Simulation summary

a free-standing (001) film of 6 cation layers cut from antipolar orthorhombic (Pbca) ZrO2, indexed on a 10.1 × 5.3 × 5.1 Å cell, bare / r2SCAN on r2SCAN+rVV10 geometries (remark: not checked against measurements) / E_surf (mean of both faces) 1.8 J/m^2 / energy with respect to the bulk monoclinic (P21/c) phase 530.7 meV per cation / energy of the parent bulk crystal relative to the bulk monoclinic (P21/c) phase 39.8 meV per cation / magnitude of the vacuum potential step across the slab 0.00 eV